Calculated properties

| compound | symmetry | case | functional | result |
|---|---|---|---|---|
| CdMgS2 | Cm, #8 | conduction electrons | r²SCAN + SOC | Seebeck coefficient at 300 K (doping 1e+18 per cm³) -311 μV/K; Seebeck coefficient at 300 K (doping 1e+19 per cm³) -134 μV/K; Seebeck coefficient at 300 K (doping 1e+20 per cm³) -36 μV/K |
| Zn2SiO4 | I-42d | - | r2SCAN | strongest Raman line 859 cm-1; strongest Raman line percent of area 62; strongest Raman line efficiency 32 ×10⁻⁹ per cm per sr; total Raman efficiency 52 ×10⁻⁹ per cm per sr; mean electronic permittivity 3.22 |